First-principles data

## gas-phase protonolysis SnCl2 + HN(CH3)2 → Sn(N(CH3)2)Cl + HCl
PBE0-D3(BJ)//ωB97X-D3(BJ) results
enthalpy of reaction at 298 K: 72.9 kJ mol⁻¹